First-principles data

With GGA-PBEsol, we obtain for a Pb-for-Mo substitution in A15 Mo3Al (Pm-3n, cubic) (1 in 24) a density of states within about 0.4 eV of the Fermi level of 0.535 states/eV per atom. Calculations on a Bi-for-Hf substitution (5-fold site) in Hf3S4Te2 (C2/m, monoclinic) (1 in 9) with HISS (remark: doubtful: the average over energy may be far from the value at the Fermi level itself, and can even change the other way) yield a density of states within about 0.4 eV of the Fermi level of 0.089 states/eV per atom.